When CH3OH* decomposition into CH3* and OH* on the Rh(111) surface carrying 1.3 acac groups per nm² (1.57 nm² cell, acac: acetylacetonate) is calculated with rev-vdW-DF2 (remark: this method missed its lab check on clean surfaces' barriers), the reaction barrier measured from the adsorbed reactant is 1.93 eV, the reverse activation energy relative to the separately adsorbed products is 2.04 eV and the transition-state energy relative to the gas-phase reactant is 1.10 eV.
We ran optB88-vdW//rev-vdW-DF2 on the reaction Mo((CH3)3CN)2(N(CH3)2)2(NH3)* → Mo((CH3)3CN)2(N(CH3)2)2(NH2)* + H* on Mo/N-terminated β-Mo2N(001) (remark: the same calculation in rev-vdW-DF2 missed its lab check; the program warned about an electronic state; a much lower path may exist) and found that its reaction barrier measured from the adsorbed reactant is 2.43 eV.
When Si2Cl6* → SiCl2SiCl3* + Cl* over Ni-terminated δ-phase Ni2Si(100) (setting b < a < c) carrying 22.9 Ni atoms nm⁻² (1.05 nm² surface supercell) is calculated with RPBE//rev-vdW-DF2 (remark: the saddle is mainly another motion than the bond's breaking; the reactant is unbound in this method, so this means little), the reaction barrier measured from the adsorbed reactant is 0.10 eV.
When the reaction Hf(CH3O)(MeCp)* → Hf(CH3O)* + (MeCp)* on Hf/N-terminated HfN(100) is calculated with optB88-vdW//rev-vdW-DF2 (remark: the same calculation in rev-vdW-DF2 missed its lab check), the reaction barrier measured from the adsorbed reactant is 1.94 eV.
We ran r²SCAN+rVV10//rev-vdW-DF2 on the reaction Mo(PhEt)2* → Mo(PhEt)* + PhEt* on Mo(110) precovered with 0.6 PhEt per nm² (1.75 nm² cell, PhEt: ethylbenzene) (remark: the same calculation in rev-vdW-DF2 missed its lab check on clean surfaces' barriers; the path may rise further; only an estimate, as no saddle converged) and found that its reaction barrier measured from the adsorbed reactant is 0.96 eV.
We ran rev-vdW-DF2 on Al(CH3)2Cl(ads) → Al(CH3)2(ads) + Cl(ads) on acac-precovered (2.4 nm⁻²) Al/Ni-terminated NiAl(110) (1.64 nm² cell, acac: acetylacetonate) (remark: this method missed its lab check on clean surfaces' barriers; the saddle has no imaginary mode on a rigid slab) and found that its reaction barrier measured from the adsorbed reactant is 0.01 eV and its transition-state energy relative to the gas-phase reactant is -1.08 eV.
When the dissociation of adsorbed SiH3N(CH3)2 into adsorbed N(CH3)2 and SiH3 on the Si-terminated NbSi2(10-12) surface precovered with 13.7 silicon atoms per nm² (1.53 nm² surface supercell) is calculated with RPBE//rev-vdW-DF2 (remark: the surface itself rearranges; the layer has a lower arrangement that the search missed), the reaction barrier measured from the adsorbed reactant is 0.55 eV.
When Al(C2H5)I(ads) → AlI(ads) + C2H5(ads) on η2-phase CuAl(001), Al/Cu-terminated, Miller indices referred to axes b < c < a is calculated with rev-vdW-DF2 (remark: this method missed its lab check), the reaction barrier measured from the adsorbed reactant is 0.67 eV.